DFT results

β-lead(IV) oxide (P4_2/mnm), (100) facet, 7.5 Å thick film by DFT (r2SCAN) → surface energy σ 0.9 J/m^2
C6 Fe1 N6 Pb2 (P-3), free-standing 2D crystal, 1-layer-thick film by hybrid DFT (HSE06) → calculated minimum vertical band gap 4.723 eV
Ir5Rh4Co (P4/mmm), (110) surface, 7.6 Å film by hybrid DFT (HSE06) → magnetization M 0.8 μB per atom
MnCoPt6Pd2Ni2 (Pm) by MACE-MPA-0 (machine-learned potential) → volume per atom 14 Å3/atom
hexagonal LaH3O3 (P63/m), (0001) surface, 7.6 Å film by HISS → calculated minimum vertical band gap 6.501 eV
In2Ga3P2Sb3 (Cm), (010) surface, 4.2 Å film by HISS+SOC → calculated minimum vertical band gap 2.366 eV
Ta2WMn (P4/mmm), (110) surface, 4.4 Å film by MACE-MPA-0 (machine-learned potential) → surface energy σ 2.6 J/m^2
uranyl metaborate (UB2O6) (C2/c), free-standing 2D crystal, 1-layer-thick film by HSE12s → calculated bandgap energy 5.6 eV
Ga1 In1 Mo2 O8 (Imm2) by DFT (PBEsol) → E_form -1.9 eV/atom
As5 P3 (P1) by HSE06+D3(BJ) (remark: doubtful: it includes the strain energy of another functional's geometry) → E_form 0.1 eV/atom
Hf3ZrN3 (R3m) by DFT (PBEsol) (remark: without LO-TO splitting) → highest Γ-point phonon frequency 571 cm⁻¹
Nb3 W5 (Im-3m), neutral W-on-Nb antisite defect, supercell of 32 atoms by r2SCAN+D3(BJ) → density of states within about 0.4 eV of the Fermi energy 0.464 states/eV per atom
HfTaS2Se2 (C2/m), P substituting for S, 1 in 12 by r2SCAN+D3(BJ) → a 13.54 Å, unit-cell parameter b 3.545 Å, cell length c 6.167 Å, mean distance between the dopant and its 3 nearest neighbours 2.474 Å, relative change in mean atomic volume 0.197 %
WMo2Cr (P4mm), (110) surface, 8.7 Å film by DFT (r2SCAN) → density of states within about 0.2 eV of the Fermi energy 0.813 states/eV per atom
Cu2 Ga7 Sr3 (C2/m) by BEEF-vdW (remark: doubtful: it includes the strain energy of another functional's geometry) → E_form -0.3 eV/atom
As1 Au1 Ca1 (P31m), Ge-for-As substitution (next to 3 Au and 6 Ca), substituted fraction x = 1/9 by hybrid DFT (HSE06) → calculated HOMO-LUMO gap 0.000 eV